wurtzite gallium nitride, boron–fluorine complex (B<sub>Ga</sub>–F<sub>i</sub>), charge 0, spin 1/2, about Cs symmetry, nucleus: Ga with 4 N at 1.92 to 1.95 Å, 1.92 Å from the atom with the most spin | PBEsol on HSE06 geometries (remark: the isotropic part lacks core polarization) | Fermi contact term for ⁶⁹Ga: -28.9 MHz | Ga-69 dipolar hyperfine constant A<sub>dip</sub> (A∥ = A<sub>iso</sub> + 2A_dip): 2.44 MHz